R-niobia (space group C2/m), under uniaxial strain of -1.2% in the [001] direction / HSE06 / computed direct band gap 4.449 eV / hole conductivity effective mass (directional harmonic mean) 1.871 m0 / strain energy per atom 1.540 meV/atom / uniaxial stress (tension positive) -2.729 GPa; vs observed: unstrained Nb2O5 (orthorhombic, Pbam): band gap 3.5 eV
hexagonal NaRbLa2O4 (space group P-6m2) / HSE06 / computed direct band gap 5.289 eV
rhombohedral Pb7Se3Te4 (space group R-3m), under uniaxial strain of -0.8% in the [0001] direction / TM / computed direct band gap 0.704 eV
monoclinic Ag2ZnSiSe2Te2 (space group C2), under uniaxial strain of +1% in the [100] direction / WC / computed direct band gap 0.307 eV
hexagonal LiBa2CuP2 (space group P-6m2) / optB88-vdW / computed direct band gap 0.720 eV
Ag7Zr6F31 (space group R-3), +1% uniaxial strain along [11-20] / DD-r2SCANH / computed direct band gap 6.779 eV
triclinic C3H7NO2 (space group P-1) / mTASK / computed direct band gap 8.085 eV
hexagonal KScS2 (space group P6_3/mmc) / PBEsol / computed direct band gap 2.481 eV
In4GaBN6 (space group P3) / PBEsol / computed direct band gap 0.281 eV
trigonal Ga7AlTe3Se5 (space group P3m1), +1.5% (0001) biaxial strain / MN15 / computed direct band gap 2.237 eV
monoclinic C6H21GaN3P (space group Cc) / HSE06+D3(BJ) (remark: doubtful: the cell isn't fully relaxed) / computed direct band gap 5.986 eV
pyrite-type SiN2 / HSE12 / computed direct band gap 7.930 eV